First-principles data

Crystal	Symmetry	Case	Method	Result
ordered Hf0.5Zr0.5C	R-3m, rhombohedral	+3.38% shear strain between [1-100] and [11-20]	PBEsol	average nearest-neighbor distance ⟨dNN⟩ 2.291 angstrom; shortest C–neighbor distance in the first coordination shell 2.285 angstrom; maximum first-shell bond length around carbon 2.353 angstrom
ZnSiN2	P-6m2, hexagonal	-	vdW-DF	DOS near EF (about ±0.2 eV) 0.316 states/eV per atom; average electron speed at the Fermi level 4.151 10⁵ m/s